According to LDA (VWN), the (11-20) surface of Ba2AgSi (R3m) (9.1 Å film) (remark: doubtful: it includes the strain energy of another functional's geometry) has a surface energy of 0.60 J/m².
According to DFT-r2SCAN, a (10-11)-oriented surface of Mg<sub>2</sub>Sc<sub>2</sub>Pt<sub>3</sub> (No. 166) (11.6 Å slab) has a surface energy of 1.49 J/m².
According to DFT-r2SCAN, a (100)-oriented surface of Pd<sub>8</sub>Au<sub>2</sub>Te (No. 12) (6.9 Å slab) has a surface energy of 1.58 J/m².
At the r²SCAN+D3(BJ) level, the (100) surface of In4GaAs2Sb3 (I-4m2) (6.7 Å film) (remark: doubtful: it includes the strain energy of another functional's geometry) shows a surface energy of 0.62 J/m².
At the HISS level, the (110) surface of V2MoAu (P4/mmm) (4.4 Å film) (remark: doubtful: it includes the strain energy of another functional's geometry) shows a surface energy of 1.89 J/m².
At the N12 level, a (11-20)-oriented surface of Co<sub>3</sub>Cu<sub>2</sub>Al<sub>2</sub> (No. 160) (5.2 Å slab) (remark: doubtful: it includes the strain energy of another functional's geometry) shows a surface energy of 1.81 J/m².
According to DFT (LDA), the (100) surface of Sc5AsTe5 (C2/m) (18.1 Å film) (remark: doubtful: it includes the strain energy of another functional's geometry) has a surface energy of 1.14 J/m².
At the DFT-PBEsol level, the (010) surface of Sr4Cu2Al3 (C2/m) (4.0 Å film) shows a surface energy of 0.76 J/m².
According to WC, a (10-10)-oriented surface of Ca<sub>2</sub>Pd<sub>6</sub>Ge<sub>3</sub> (No. 189) (12.6 Å slab) (remark: doubtful: it includes the strain energy of another functional's geometry) has a surface energy of 1.13 J/m².
According to DFT-HSE06, a (11-20)-oriented surface of Ag<sub>5</sub>Al<sub>3</sub> (No. 160) (4.4 Å slab) (remark: doubtful: it includes the strain energy of another functional's geometry) has a surface energy of 0.98 J/m².
At the PBEsol+SOC level, a (10-10)-oriented surface of IrNi (No. 166) (5.3 Å slab) (remark: doubtful: it includes the strain energy of another functional's geometry) shows a surface energy of 2.85 J/m².
At the vdW-DF3-opt1 level, a (101)-oriented surface of indium monobismuthide (No. 129) (13.8 Å slab) (remark: doubtful: it includes the strain energy of another functional's geometry) shows a surface energy of 0.46 J/m².
At the DFT-r2SCAN level, the (110) surface of Nb3W2Mo (P4mm) (4.5 Å film) shows a surface energy of 2.83 J/m².
According to SG4, a (100)-oriented surface of AgCu<sub>3</sub> (No. 129) (5.5 Å slab) (remark: doubtful: it includes the strain energy of another functional's geometry) has a surface energy of 1.61 J/m².
At the r²SCAN+SOC level, a (001)-oriented surface of ZrCuSi (No. 62) (14.4 Å slab) (remark: doubtful: it includes the strain energy of another functional's geometry) shows a surface energy of 2.39 J/m².
According to DFT-r2SCAN, a (11-20)-oriented surface of magnesium carbodiimide (No. 194) (6.5 Å slab) has a surface energy of 0.79 J/m².